First-principles data

Crystal, Space group, Functional, Remark, Result
C15 NbCr2, Fd-3m, TPSS, "doubtful: the average over energy may be far from the value at the Fermi level itself, and can even change the other way", density of states N(E) averaged over approximately E_F ± 0.4 eV 1.001 states/eV per atom
Be4Se3S, P-43m, PBE+D3, doubtful: it includes the strain energy of another functional's geometry, ΔH_mix relative to BeSe (F-43m) and BeS (F-43m) -36.18 meV per atom